Compound	Space group	Case	Theory	Remark	Result	measured
β-MoGe2	I4/mmm	(001) surface, 12.3 Å film	PBEsol	-	WF 4.44 eV	-
3C-Ag	-	(111) facet, 14.0 Å thin film	r2SCAN	doubtful: it includes the strain energy of another functional's geometry	surface energy per unit area 0.88 J m⁻²	Ag (Fm-3m): mean surface energy = 1.086 J/m²
TeS3	#229	P-for-Te substitution (P_Te), 1-in-8 replacement	PBE	-	energy of substitution -0.30 eV	-
L12 TiCo3	-	(111) facet, 8.2 Å thin film	r2SCAN	doubtful: it includes the strain energy of another functional's geometry	surface energy per unit area 2.45 J m⁻²	-
Sc2Se2Te	-	As-for-Te substitution (As_Te) in a sheet, 1-in-7 replacement	vdW-DF-cx	-	calculated largest E_g near the Fermi energy 0.944 eV; calculated occupied-unoccupied gap 0.000 eV	-
Hf2ZrCN2	#42	-	PET-OMAD-S (machine-learned potential)	-	average volume per atom 11.8 A^3/atom	-
ordered PtSe1.5Te0.5	#156	-	r2SCAN	-	density of states N(E) averaged over approximately E_F ± 0.2 eV 0.254 states/eV per atom	-
TiMoN2	#194	W-for-Mo substitution (W_Mo), 1-in-8 replacement	PBE	-	unit-cell edge length a 2.862 Å; lattice parameter c 11.19 Å; ⟨d_NN⟩ (dopant site, 6-fold coordination) 2.171 Å; atomic volume change ΔΩ/Ω_0 0.100 %	-
LiGaCl4	#12	two-dimensional structure, 1 monolayer	LDA	doubtful: it includes the strain energy of another functional's geometry	E_form -1.51 eV per atom	-
B2 TiZn	-	neutral Zn vacancy (V_Zn), 32 atoms/cell	PBE	-	calculated occupied-unoccupied gap 0.000 eV	-
ZrSnSe4	#74	neutral antisite Se on the Sn sublattice (Se_Sn), 24 atoms/cell	PBEsol	-	density of states N(E) averaged over approximately E_F ± 0.4 eV 0.264 states/eV per atom	-
cubic NiO	-	(001) facet, 8.4 Å thin film	rigid-ion Morse (force field)	not the ground state	surface energy per unit area 1.11 J m⁻²	-
β-TiCl3	-	-	r²SCAN+rVV10	doubtful: the k-mesh, or the interpolation on it, may be too coarse	spin polarisation in the vicinity of the Fermi level 34.40 %; largest atomic spin magnetic moment 0.146 μ_B	-
HfSnO4	P21/c	(010) surface, 7.2 Å film	PBE	-	calculated lowest direct band-gap energy E_dir 2.385 eV	-
SrAl2Si2	#164	(11-20) facet, 8.4 Å thin film	r2SCAN	-	EA 3.14 eV	-
Ba2ZrSnO6	P4/mmm	-	PBEsol	-	unit-cell edge length a 4.165 Å; lattice parameter c 8.260 Å	-